Calculated properties

Q: What does DFT-PBEsol give for ordered AgTe0.5S1.5 [Cc]?
A: The min. optical phonon freq. at Γ (imag. as negative) is 35.93 cm⁻¹.